Simulation summary

compound, method, spacing [Å]
iron(110)–calcium fluoride (110) interface, r2SCAN+rVV10, 2.35